Mg2OsH6 (Fm-3m): theory against experiment

### Lattice constant a
| source | value | notes |
|---|---|---|
| measured | 6.683 Å | K2PtCl6 type, powder, X-ray and neutron diffraction |
| PBEsol | 6.613 Å | calculated |
| r²SCAN | 6.633 Å | calculated |